1. RbKSe5 in Cm: r²SCAN isotropic aggregate V<sub>S</sub> 1.581 km s⁻¹, elastic-constant Debye temperature T<sub>D</sub> 167.7 K